Computed values

At the r2SCAN meta-GGA level, TaRu2 (Pnma) shows a volume per atom of 15.0 Å³/atom.
At the r2SCAN meta-GGA level, CaPo (No. 225) shows a formation energy of -1.64 eV per atom.
At the r2SCAN meta-GGA level, perovskite EuPdH<sub>3</sub> shows a total magnetic moment per atom of 1.39 μ_B/atom.
According to r2SCAN meta-GGA, ordered Hg<sub>0.75</sub>Zn<sub>0.25</sub>S (No. 215) has a calculated E<sub>g</sub> of 0.40 eV.
According to DD-r2SCANH with spin-orbit coupling, Sr<sub>6</sub>Y<sub>2</sub>Al<sub>4</sub>O<sub>15</sub> (No. 13) has a calculated E<sub>g</sub> of 7.42 eV.
According to r2SCAN meta-GGA, KBaMn<sub>4</sub>P<sub>4</sub> (No. 65) has a modulus of elasticity in shear of 28 GPa and a Young's modulus (Y) of 69 GPa.
At the HSE06 hybrid DFT level, Li<sub>6</sub>FeH<sub>8</sub> (No. 225) shows a calculated minimum direct band gap of 3.11 eV.
According to r2SCAN meta-GGA, YMnSi (No. 129) has a max. atomic moment of 3.60 μ_B, a magnetisation μ<sub>0M</sub> of 0.00 T, an absolute spin polarisation at the Fermi level of 0.00 % and an energy gain of the FM state over the most stable alternative spin configuration of -162 meV per magnetic atom.
According to r2SCAN meta-GGA, Ta<sub>3</sub>SiC (No. 63) has a volume per atom of 14.2 Å³/atom.
According to r2SCAN meta-GGA, Li2SnN2 (P-3m1) has a volume per atom of 10.0 Å³/atom.
According to r2SCAN meta-GGA, a (0 1 0)-oriented surface of GdTiO<sub>3</sub> (No. 62) has a surface energy per unit area of 1.55 J/m2.
At the r2SCAN meta-GGA level, NaCl-type YSb shows a modulus of elasticity in shear of 40 GPa and a Young's modulus (Y) of 100 GPa.
At the r2SCAN meta-GGA level, Zr<sub>6</sub>Rh<sub>7</sub>Al<sub>16</sub> (No. 225) shows a crystal density of 6.11 g cm⁻³, an energy above the lowest-energy combination of other phases of -16 meV per atom, an E<sub>coh</sub> per atom of 5.37 eV per atom and a Fermi-level density of states of 0.49 per eV per atom.
According to r2SCAN meta-GGA, a (02-21)-oriented surface of Mg<sub>2</sub>Rh<sub>3</sub>Si (No. 166) has a surface energy per unit area of 1.71 J/m2.
At the r2SCAN meta-GGA level, Heusler Au<sub>2</sub>MnAl shows a crystal density of 12.25 g cm⁻³, an energy above the lowest-energy combination of other phases of 16 meV per atom, an E<sub>coh</sub> per atom of 3.78 eV per atom and a Fermi-level density of states of 0.36 per eV per atom.
According to r2SCAN meta-GGA, a (0 1 1)-oriented surface of TiTaSi (No. 70) has a workfunction of 3.74 eV.